Ir5 Ru3 [Amm2], +1.2% biaxial strain in the (001) plane by LAK (remark: doubtful: the k-mesh, or the interpolation on it, may be too coarse) -> N(E) within ~0.2 eV of E_F 0.966 states/eV per atom
CaTi2ZrO6 [Fm-3m] by DFT (PBEsol) -> mean atomic volume 11.2 Å3/atom